| Formula | Space group | Functional | net magnetic moment μ [Bohr magnetons per atom] |
|---|---|---|---|
| NaBa2Cd2Bi4 | Cmce | r2SCAN+rVV10 | 0.00 |
| Br<sub>8</sub>MnTi<sub>2</sub> | C2/m | r2SCAN+U+rVV10 | 0.00 |
| Ni2In-type FeGeNi | - | r²SCAN | 0.00 |
| ZnMnS2 | P3m1 | r²SCAN | 0.00 |
| Ga<sub>5</sub>Rh<sub>4</sub>Ru | C2/m | GGA-PBE | 0.00 |
| ThOsC6 | P6/mmm | r2SCAN+rVV10 | 0.00 |
| YH3 | Pm-3m | r²SCAN | 0.00 |
| Ag<sub>3</sub>Au<sub>2</sub>Ga<sub>5</sub>O<sub>10</sub> | R3m | r²SCAN | 0.00 |